Cohesive energy: calculated and measured

zinc-blende CuCl (F-43m)
- calculated, DFT-r2SCAN: 3.15 eV/atom
- calculated, the RPA on formation and cohesion (on PBEsol's orbitals): 2.71 eV/atom
- calculated, the RPA on formation and cohesion (on r2SCAN's orbitals): 2.84 eV/atom
- calculated, AFQMC on cohesion (with the RPA's size correction): 3.16 eV/atom
- calculated, r2SCAN+rVV10: 3.3 eV/atom
- lab: 144.4 kcal/mol, or 3.131 eV per atom (298 K)
- lab: 143 kcal/mol, or 3.1 eV per atom

LaB6 (Pm-3m)
- calculated, r2SCAN+rVV10: 6.64 eV/atom
- calculated, DFT-PBE: 6.52 eV/atom
- calculated, DFT-r2SCAN: 6.5 eV/atom
- lab: 6.249 eV per atom (atomisation enthalpy at 298 K, laser-induced fluorescence)

NiBr2 (R-3m)
- calculated, DFT-PBE: 2.9 eV/atom
- calculated, r2SCAN+rVV10: 3.32 eV/atom
- lab: 2.96 eV per atom (heats of formation)
- lab: 2.97 eV per atom

CdCl2-type NiI2
- calculated, DFT-r2SCAN: 2.73 eV/atom
- calculated, r2SCAN+rVV10: 2.94 eV/atom
- lab: 2.48 eV per atom (heats of formation)

MoS2 (P63/mmc)
- calculated, r2SCAN+rVV10: 5.02 eV/atom
- calculated, DFT-r2SCAN: 4.82 eV/atom
- lab: 5.13 eV per atom (heats of formation)
- lab: 1488.1 kJ/mol, or 5.1411 eV per atom (molybdenite-2H, 298 K, enthalpy of atomisation from thermochemical data)
- lab: 5.18 eV per atom

NiAs-type CoS (P63/mmc)
- calculated, DFT-r2SCAN: 4.21 eV/atom
- calculated, r2SCAN+rVV10: 4.43 eV/atom
- calculated, DFT-PBE: 4.32 eV/atom
- lab: 4.1 eV per atom
- lab: 805 kJ/mol, or 4.17 eV per atom (heats of formation)

AlB2-type ZrB2
- calculated, DFT-r2SCAN: 7.09 eV/atom
- calculated, r2SCAN+rVV10: 7.28 eV/atom
- calculated, the RPA on formation and cohesion (on r2SCAN's orbitals): 6.77 eV/atom
- calculated, DFT-PBE: 7.25 eV/atom
- calculated, RPA, on the r2SCAN structure: 6.77 eV/atom
- lab: 484.15 kcal/mol, or 6.9983 eV per atom (derived from the formation enthalpy)

β-PbO2
- calculated, DFT-r2SCAN: 3.8 eV/atom
- calculated, r2SCAN+rVV10: 3.96 eV/atom
- calculated, the RPA on formation and cohesion (on r2SCAN's orbitals): 3.58 eV/atom
- calculated, DFT-PBE: 3.86 eV/atom
- calculated, RPA, on the r2SCAN structure: 3.58 eV/atom
- lab: 232 kcal/mol, or 3.35 eV per atom
- lab: 232.3 kcal/mol, or 3.358 eV per atom (rutile)
- lab: 970.7 kJ/mol, or 3.354 eV per atom (298.15 K, atomisation enthalpy at 298 K)
- lab: 3.34 eV per atom (heats of formation)

LiOH (P4/nmm)
- calculated, DFT-PBE: 3.89 eV/atom
- calculated, diffusion Monte Carlo, on the r2SCAN+rVV10 structure: 3.95 eV/atom
- calculated, RPA, on the r2SCAN+rVV10 structure: 3.74 eV/atom
- calculated, diffusion Monte Carlo on cohesion (with LDA's fixed nodes): 3.94 eV/atom
- calculated, DFT-r2SCAN: 3.89 eV/atom
- calculated, AFQMC, on the r2SCAN+rVV10 structure: 3.93 eV/atom
- calculated, r2SCAN+rVV10: 3.93 eV/atom
- lab: 1111.1 kJ/mol, or 3.8387 eV per atom (298.15 K, atomisation enthalpy at 298 K)
- lab: 263.68 kcal/mol, or 3.8114 eV per atom (single crystal, 0 K)

CeS (Fm-3m)
- calculated, DFT-PBE: 5.77 eV/atom
- calculated, DFT-r2SCAN: 5.81 eV/atom
- calculated, r2SCAN+rVV10: 6.06 eV/atom
- lab: 288.83 kcal/mol, or 6.2624 eV per atom

pyrite-type OsS2 (Pa-3)
- calculated, the RPA on formation and cohesion (on r2SCAN's orbitals): 5.17 eV/atom
- calculated, RPA, on the r2SCAN structure: 5.17 eV/atom
- calculated, r2SCAN+rVV10: 5.44 eV/atom
- calculated, DFT-PBE: 5.21 eV/atom
- calculated, DFT-r2SCAN: 5.17 eV/atom
- lab: 5.11 eV per atom (heats of formation)
- lab: 5.19 eV per atom

rock-salt KH
- calculated, r2SCAN+rVV10: 1.94 eV/atom
- calculated, diffusion Monte Carlo, on the r2SCAN structure: 1.91 eV/atom
- calculated, DFT-r2SCAN: 1.88 eV/atom
- calculated, DFT-PBE: 1.77 eV/atom
- calculated, AFQMC on cohesion (with the RPA's size correction): 1.89 eV/atom
- calculated, diffusion Monte Carlo on cohesion (with LDA's fixed nodes): 1.92 eV/atom
- calculated, AFQMC, on the r2SCAN structure: 1.88 eV/atom
- lab: 88 kcal/mol, or 1.91 eV per atom (atomization energy per formula unit)
- lab: 1.89 eV per atom

rock-salt TaC (Fm-3m)
- calculated, r2SCAN+rVV10: 8.75 eV/atom
- calculated, the RPA on formation and cohesion (on r2SCAN's orbitals): 8.31 eV/atom
- calculated, DFT-r2SCAN: 8.47 eV/atom
- calculated, DFT-PBE: 8.59 eV/atom
- calculated, RPA, on the r2SCAN structure: 8.31 eV/atom
- lab: 1635 kJ/mol, or 8.473 eV per atom (B1)

YI3 (R-3)
- calculated, r2SCAN+rVV10: 3.8 eV/atom
- calculated, diffusion Monte Carlo on cohesion (with LDA's fixed nodes): 3.82 eV/atom
- lab: 3.46 eV per atom (heats of formation)

WSe2 (P63/mmc)
- calculated, DFT-PBE: 5.11 eV/atom
- lab: 5.13 eV per atom (heats of formation)

rhombohedral Bi (R-3m)
- calculated, DFT-PBE: 2.53 eV/atom
- calculated, DFT-r2SCAN: 2.28 eV/atom
- calculated, r2SCAN+rVV10: 2.55 eV/atom
- lab: 2.18 eV per atom (rhombohedral)
- lab: 209.6 kJ/mol, or 2.172 eV per atom (sublimation enthalpy to atoms)
- lab: 208 kJ/mol, or 2.16 eV per atom (enthalpy of atomization)
- lab: 207.1 kJ/mol, or 2.146 eV per atom (atomisation enthalpy at 298 K)